Computed values

K3Pu3GeS8 in R-3m
functional: r²SCAN+rVV10
electron mass (in the ab plane): 10 m_e

LiTlPu2S4 in Cmcm
functional: DFT (r2SCAN)
hole mass (along a): 3.0 m_e

Zn4V2O9 in P-3c1
functional: DFT (r2SCAN)
mean electron mass: 1.70 electron masses

CaMn2(P2O7)2 in P1
functional: r²SCAN+U
net moment: 0.00 μB per atom

Cu5Ga4 in P-1
functional: DFT (r2SCAN)
states at the Fermi level per eV per atom of its element (Cu 3d): 0.10
states at the Fermi level per eV per atom of its element (Ga 4s): 0.11
states at the Fermi level per eV per atom of its element (Ga 4p): 0.28

LaYPd4Sn2 in R-3m
functional: DFT (r2SCAN)
field gradient Vzz (La): -8.79 ×10²¹ V/m²
field gradient's asymmetry (La): 0.00
quadrupole coupling size (La): 43.8 MHz
highest NQR line (La): 9.39 MHz
field gradient Vzz (Y): -3.67 ×10²¹ V/m²
field gradient's asymmetry (Y): 0.00

La2ScVO6 in P2_1/c
functional: r²SCAN+U
field gradient Vzz (La): -12.0 ×10²¹ V/m²
field gradient's asymmetry (La): 0.17
quadrupole coupling size (La): 59.8 MHz
highest NQR line (La): 12.8 MHz
field gradient Vzz (Sc): -0.73 ×10²¹ V/m²
field gradient's asymmetry (Sc): 0.99

La2Ir4SnSi3 in P-4m2
functional: DFT (r2SCAN)
mean interband ε2 from 800 to 2500 nm: 29

Zr3Ni6Ge5 in Pmmn
functional: DFT (r2SCAN)
volume: 14.4 Å³ per atom

C14H16CuN2O6 in P-1
functional: r²SCAN+rVV10
electrons per atom (filled shells, N 2p): 3.6
band centre from the valence band top (filled shells, N 2p): -5.37 eV
electrons per atom (filled shells, H 1s): 0.6
band centre from the valence band top (filled shells, H 1s): -6.19 eV
electrons per atom (filled shells, Cu 3d): 9.3
band centre from the valence band top (filled shells, Cu 3d): -2.18 eV

Mn2N in P4_2/mnm
functional: DFT (r2SCAN)
nearest neighbours (Mn–N): 2.02 Å

Ir2Cu3 in R-3m
functional: DFT (r2SCAN)
states at the Fermi level: 0.71 per eV per atom